DFT results

At the PBE level, Ca2TiSnO6 (space group P4/mmm) (remark: without LO-TO splitting) shows a highest-frequency Γ mode without LO–TO splitting of 788 cm⁻¹.